First-principles data

A neutral Al vacancy in TaAl (R-3m) (32-atom cell) was studied in GGA-PBE, where its density of states within about 0.4 eV of the Fermi level equals 0.775 states/eV per atom.

Within GGA-PBE, the (110) surface plane of TiMoN (I4_1md, no. 109) (d_slab = 7.4 Å) is found to have a work function of 3.48 eV.